Calculated properties

* Al3 Fe1 Si2 (0 0 1) (space group Pbcn, orthorhombic), outermost layer Al, subsurface Si: DFT-r2SCAN vacuum work function 4.30 eV
* ZnGeAs2 (zinc germanium diarsenide) (space group R3m, rhombohedral), (01-12) slab, outermost layer Zn, subsurface Ge: DFT-r2SCAN vacuum work function 5.01 eV
* Ge2 Ni1 Pr1 (0 0 1) (space group Cmcm, orthorhombic), outermost layer Ge2 Ni1 Pr1, subsurface Ge2 Ni1 Pr1: DFT-r2SCAN vacuum work function 3.94 eV
* Sc3 Te4 (1 0 0) (space group C2/m, monoclinic), outermost layer half a layer of Sc, subsurface Te, Te, Sc and Sc: r2SCAN+rVV10 vacuum work function 2.92 eV
* Hf3Zr2Fe2 (space group C2/m), (20-1) surface, ending in Hf over Fe: DFT-r2SCAN vacuum work function 3.57 eV
* Ag4 In4 Sr3 (0 0 1) (space group Immm, orthorhombic), outermost layer half a layer of SrAg2, subsurface Sr: DFT-r2SCAN vacuum work function 3.13 eV
* Er1 Pd1 Zn1 (11-21) (space group P-62m, hexagonal), outermost layer 2 Pd, subsurface 2 Er: DFT-r2SCAN vacuum work function 3.48 eV
* MnFe2AuN (space group P4/mmm), (001) surface, ending in Fe2N over MnAu: DFT-r2SCAN vacuum work function 4.02 eV
* orthorhombic Ni3Sn2 (1 0 1), outermost layer Sn, subsurface 2 Ni: DFT-r2SCAN vacuum work function 4.65 eV
* Cu1 Ni3 (1 0 0) (space group C2/m, monoclinic), outermost layer NiCu, subsurface 2 Ni: DFT-r2SCAN vacuum work function 4.81 eV
* Co1 Ru7 (10-10) (space group P-6m2, hexagonal), outermost layer 2 Ru, subsurface 2 Ru and CoRu: DFT-r2SCAN vacuum work function 4.87 eV
* Ir1 Si3 Tb1 (1 0 0) (space group I4mm, tetragonal), outermost layer Ir1 Si3 Tb1, subsurface Ir1 Si3 Tb1: DFT-r2SCAN vacuum work function 4.31 eV
* EuGe2 (europium digermanide) (space group Cmmm, orthorhombic), (0 0 1) slab, outermost layer Eu, subsurface 2 Ge: DFT-r2SCAN vacuum work function 3.29 eV
* Cu3 Sb4 Y3 (2 1 1) (space group I-43d, cubic), outermost layer Cu, subsurface Sb: DFT-r2SCAN vacuum work function 4.80 eV
* Be13 Sr1 (1 1 1) (space group Fm-3c, cubic), outermost layer 3 Be, subsurface Be: DFT-r2SCAN vacuum work function 4.63 eV
* Ta4C3 (space group R3m), (01-12) surface, ending in C over Ta: DFT-r2SCAN vacuum work function 4.73 eV
* B2 Co3 Zr1 (0001) (space group P6/mmm, hexagonal), outermost layer 3 Co, subsurface ZrB2: DFT-r2SCAN vacuum work function 4.92 eV
* Cu3 Ga1 La2 (0 1 0) (space group Fmmm, orthorhombic), outermost layer LaCuGa, subsurface LaCu2: DFT-r2SCAN vacuum work function 3.59 eV
* C4 Ta3 Zr1 (1 0 0) (space group I4/mmm, tetragonal), outermost layer C4 Ta3 Zr1, subsurface C4 Ta3 Zr1: DFT-r2SCAN vacuum work function 3.32 eV
* Se4 Sn3 Sr1 (0 1 0) (space group Cmmm, orthorhombic), outermost layer Sn2Se2, subsurface SrSnSe2: r2SCAN+rVV10 vacuum work function 4.45 eV
* Ti4GeC3 (space group P63/mmc), (10-11) surface, ending in Ge over Ti, Ti, C, TiC, Ge, C, Ti, Ti, Ti (out of TiC), Ti, C, C, C and TiC: DFT-r2SCAN vacuum work function 4.01 eV
* Ag3 Se4 Si1 (1 0 1) (space group I-42m, tetragonal), outermost layer Se, subsurface Ag: r2SCAN+rVV10 vacuum work function 6.03 eV
* La6 Pt1 Sn2 (11-20) (space group P-62m, hexagonal), outermost layer La, subsurface 2 La: DFT-r2SCAN vacuum work function 2.81 eV
* In1 Mg2 N1 (10-11) (space group P6_3/mmc, hexagonal), outermost layer Mg, subsurface N: DFT-r2SCAN vacuum work function 3.10 eV
* MoN2 (molybdenum dinitride) (space group P-6m2, hexagonal), (10-12) slab, outermost layer MoN, subsurface N: DFT-r2SCAN vacuum work function 4.12 eV
* SrMgPdSn2 (space group P4/nmm), (001) surface, ending in Sr over Sn: DFT-r2SCAN vacuum work function 2.34 eV
* Co2 La4 Sn5 (1 0 -1) (space group C2/m, monoclinic), outermost layer Sn, subsurface La: DFT-r2SCAN vacuum work function 3.05 eV
* Ge1 S4 Sc6 (1 0 0) (space group Cmcm, orthorhombic), outermost layer Ge1 S4 Sc6, subsurface Ge1 S4 Sc6: DFT-r2SCAN vacuum work function 3.20 eV
* Ir1 La2 Mg4 Pd1 (1 0 0) (space group Amm2, orthorhombic), outermost layer half a layer of Mg, subsurface LaPd: DFT-r2SCAN vacuum work function 3.21 eV
* Hf2Cr2C3 (space group C2/m), (100) surface, ending in half a plane of C over Hf: DFT-r2SCAN vacuum work function 4.59 eV
* Ga3 Hf3 Nb2 (10-11) (space group P6_3/mcm, hexagonal), outermost layer 2 Hf, subsurface Ga: DFT-r2SCAN vacuum work function 3.44 eV
* Ba1 P2 Rh2 (1 0 1) (space group I4/mmm, tetragonal), outermost layer P, subsurface Rh: DFT-r2SCAN vacuum work function 4.13 eV